DFT results

Within r²SCAN, tetragonal LaNiRuP2 (I-4m2, no. 119) is found to have a calculated bandgap energy of 0.0 eV. Within r²SCAN, tetragonal CaPt2Al2 (I4/mmm, no. 139) is found to have a magnetization M of 0.0 μB per atom. Within G₀W₀@r2SCAN, with spin-orbit coupling where it matters, at 300 K, monoclinic BeB2C4 (Cm, no. 8) is found to have an electron DOS effective mass (G0W0) of 0.41 m0. HfMn (Pm-3m) was studied in r²SCAN, where its compression modulus equals 67 GPa. Within r2SCAN+rVV10, CsCl-type CsF (Pm-3m) is found to have a calculated bandgap energy of 6.7 eV. In experiments on CsF (rock salt, Fm-3m), the band gap is 9.8 eV (mostly low-temperature values). orthorhombic LiMgMn2GeAs (Pmm2, no. 25) was studied in r²SCAN, where its magnetization M equals 0.0 μB per atom. Within HSE06, cubic BeAlB (F-43m, no. 216) is found to have a calculated minimum direct band gap of 2.96 eV, a ρ_calc of 2.58 g cm⁻³ and a decomposition energy (negative if stable) of -45 meV atom⁻¹. tetragonal CaZn10In (I4_1/amd, no. 141) was studied in r²SCAN, where its logarithmic average phonon frequency ω_log in r2SCAN equals 13.0 meV and its twice the first moment of the Eliashberg function α²F(ω) in r2SCAN equals 75 meV². Within r²SCAN, Mg2VO3 (I4/mmm) is found to have a mean atomic volume of 10 Å3/atom. HfTi2SnO7 (Cm) was studied in r²SCAN, where its ρ_calc equals 6.08 g cm⁻³, its decomposition energy (negative if stable) equals 116 meV atom⁻¹ and its cohesive energy equals 6.52 eV atom⁻¹. Ca4FeO5 (C2/m) was studied in r2SCAN+U, where its compression modulus equals 123 GPa. Within DD-r2SCANH with spin-orbit coupling, Ruddlesden-Popper Ba2ZrO4 (I4/mmm, no. 139) is found to have a smallest vertical gap relative to the band gap Eg, both from DD-r2SCANH of 0.16 eV.